First-principles data

Within a mean-field microkinetic model on r2SCAN+rVV10//rev-vdW-DF2 (worse than guessing on published processes), the Rh(acac)3/H2O thermal ALD process for Rh on Rh(211) (doses: 10 Pa for 2 s then 100 Pa for 10 s, with 5 s purges, acac: acetylacetonate) (remark: this model missed its lab check; every site acts as a step edge in the model; the model has no sink for the precursor's carbon, so any that stays limits growth; saturation is unsure, as dense layers rebuild the surface; the slab's lower magnetic state isn't used; no growth of Rh, with solid C favoured; that may be false, as this functional puts deposition too far uphill) is found to have a net Rh GPC at 100 °C of 0.00 atoms/nm².